monoclinic Sr2CoB2O6 (C2/m), (001)-oriented surface, terminated by Sr over 2 O, from the bulk band edges by r²SCAN+U → conduction band minimum below the vacuum level 0.49 eV
monoclinic Ba2SiSe4 (P21/m), (011)-oriented surface, terminated by Ba over 2 Se, from the bulk band edges by r²SCAN+rVV10 → conduction band minimum below the vacuum level 1.97 eV
ZrCuSiAs-type MnLaAsO, (100)-oriented surface, terminated by MnLaAsO over MnLaAsO, from the bulk band edges by hybrid DFT (HSE06) → conduction band minimum below the vacuum level 2.29 eV
monoclinic W2YKO8 (C2/c), (22-1)-oriented surface, terminated by half a plane of O over O, KWO, half a plane of O and YO, from the bulk band edges by DFT (r2SCAN) → conduction band minimum below the vacuum level 3.81 eV
LaPdSbO6 (P-31c), (10-10) surface, ending in half a plane of La2O4 over PdSb, from the bulk band edges by DFT (r2SCAN) → conduction band minimum below the vacuum level 3.87 eV
verbeekite (PdSe2), (001)-oriented surface, terminated by Se over Pd, from the bulk band edges by DFT (r2SCAN) → conduction band minimum below the vacuum level 5.19 eV [lab value: PdSe2 (Pbca): electron affinity = 4.35 eV (nanostructure, 10.5 nm thick nanosheet)]
Nb2Ru3Ge2 (R3m), (01-15) surface, ending in Ge over Ru and Nb, from the bulk band edges by DFT (r2SCAN) → conduction band minimum below the vacuum level 4.29 eV
monoclinic Cu3POSe3 (Cm), (010)-oriented surface, terminated by Cu over Se, from the bulk band edges by hybrid DFT (HSE06) → conduction band minimum below the vacuum level 4.44 eV
orthorhombic Y3Gd5O12 (I212121), (011)-oriented surface, terminated by GdO3 over GdY, GdO3 and O, from the bulk band edges by DFT (r2SCAN) → conduction band minimum below the vacuum level 0.70 eV
hexagonal ZrAl2Er2Ba5O13 (P63/mmc), (0001)-oriented surface, terminated by half a plane of BaO over Al, from the bulk band edges by hybrid DFT (HSE06) (remark: 4f levels left out) → conduction band minimum below the vacuum level 1.25 eV
zavaritskite (BiOF) (P4/nmm), (001)-oriented surface, terminated by F over Bi, from the bulk band edges by hybrid DFT (HSE06) → conduction band minimum below the vacuum level 2.90 eV
orthorhombic In2Sr3P4 (Pnnm), (010)-oriented surface, terminated by Sr over P, from the bulk band edges by hybrid DFT (HSE06) → conduction band minimum below the vacuum level 1.78 eV
body-centered tetragonal NbO2 (I41/a), (110)-oriented surface, terminated by O over O and Nb, from the bulk band edges by hybrid DFT (HSE06) → conduction band minimum below the vacuum level 4.17 eV
rhombohedral Ga2MnMgO6 (R3), (10-17)-oriented surface, terminated by O over Ga (out of MgGa), O and GaO, from the bulk band edges by r²SCAN+U → conduction band minimum below the vacuum level 5.10 eV
β-CaB4O7, (100)-oriented surface, terminated by B over 2 O, from the bulk band edges by hybrid DFT (HSE06) → conduction band minimum below the vacuum level 0.50 eV
monoclinic ordered AgBSe0.5S1.5 (C2), (20-1)-oriented surface, terminated by half a plane of Se over B, from the bulk band edges by hybrid DFT (HSE06) → conduction band minimum below the vacuum level 3.42 eV